DFT results

When tetragonal Ag1 Ba2 Ga4 Zn3 (P-4m2) is calculated with r²SCAN, the elastic constant (C11) is 96.6 GPa, the elastic constant (C12) is 19.0 GPa, the elastic constant (C13) is 41.3 GPa, the elastic constant (C33) is 76.6 GPa, the elastic constant (C44) is 35.8 GPa and the elastic constant (C66) is 21.1 GPa.

We ran r²SCAN on Nb2VSi2 (P4/mbm) and found that its shear modulus is 131 GPa, its Young's modulus is 321 GPa, its Poisson ratio is 0.22, its density is 6.47 g/cm³, its hydrostatic bulk modulus is 194 GPa and its universal anisotropy index is 0.20.

We ran r²SCAN on Y3Au2In4 (C2/m) and found that its energy of formation is -0.72 eV/atom.

When orthorhombic K1 Nb1 O4 Tl2 (Pmn2_1) is calculated with r2SCAN+rVV10, the electrons per atom (filled shells, K 3p) is 5.9, the band centre from the valence band top (filled shells, K 3p) is -12.38 eV, the electrons per atom (filled shells, Tl 6s) is 1.7, the band centre from the valence band top (filled shells, Tl 6s) is -3.60 eV, the electrons per atom (filled shells, Tl 6p) is 0.7 and the band centre from the valence band top (filled shells, Tl 6p) is -2.63 eV.

When orthorhombic Au1 Pt3 Y4 (Pmm2) is calculated with r²SCAN, the wavelength (dip in reflectance) is 580 nm and the reflectance (dip in reflectance) is 40 %.

We ran r²SCAN on hexagonal Fe1 Hf6 Zr2 (P-62m) and found that its nearest neighbours (Hf–Fe) is 2.59 Å and its nearest neighbours (Hf–Zr) is 3.05 Å.

We ran r2SCAN+SOC on 1T-SnSe2 (P-3m1) and found that its valence spin splitting is 0.00 meV, its valence spin splitting coefficient α is 0.00 eV Å, its conduction spin splitting is 0.00 meV and its conduction spin splitting coefficient α is 0.00 eV Å.

We ran r2SCAN+SOC on HgCdCl4 (C2/m) and found that its valence spin splitting is 0.00 meV, its valence spin splitting coefficient α is 0.00 eV Å, its conduction spin splitting is 0.00 meV and its conduction spin splitting coefficient α is 0.00 eV Å.

We ran r²SCAN on the Mössbauer hyperfine parameters of 121Sb in tetragonal Li1 Mn1 Sb1 (P4/nmm) and found that its isomer shift against InSb (Sb) is 1.81 mm/s, its quadrupole coupling (Sb) is 0.87 mm/s, its field gradient Vzz (Sb) is -1.99 ×10²¹ V/m² and its field gradient's asymmetry (Sb) is 0.00.

We ran r²SCAN on orthorhombic ordered Mg0.75Cd0.25O (Pmn2_1) and found that its shear modulus is 41.4 GPa, its Young's modulus is 112 GPa, its Poisson ratio is 0.35, its density is 4.04 g/cm³, its hydrostatic bulk modulus is 120 GPa and its universal anisotropy index is 0.04.

When cubic Cl6 Fr2 Mo1 Na1 (Fm-3m) is calculated with HSE06, the sizes of the largest moments within atomic spheres (Mo) is 2.12 μB.

We ran r2SCAN+rVV10 on orthorhombic Au2 Ba1 Ge1 S4 (I222) and found that its electron density of states mass is 0.33 m_e, its effective density of conduction states at 300 K is 4.8e+18 per cm³, its distance to the next conduction band is 1.57 eV, its hole mass is 0.51 m_e, its hole density of states mass is 0.62 m_e and its effective density of valence states at 300 K is 1.2e+19 per cm³.

When monoclinic Cr1 Se4 Te1 (C2/m) is calculated with HSE06, the calculated band gap is 0.13 eV.

When rhombohedral Nb2 Se2 Te4 W1 (R3m) is calculated with r2SCAN+rVV10, the field gradient Vzz (W) is -21.5 ×10²¹ V/m² and the field gradient's asymmetry (W) is 0.01.

When AuTeO4 (P21/c) is calculated with r²SCAN, the resistivity times mean free path along worst axis is 317 ×10⁻¹⁶ Ω m².

When orthorhombic Co1 Ir5 W2 (Amm2) is calculated with r²SCAN, the field gradient Vzz (Co) is -2.24 ×10²¹ V/m², the field gradient's asymmetry (Co) is 0.39, the quadrupole coupling size (Co) is 22.7 MHz and the highest NQR line (Co) is 4.79 MHz.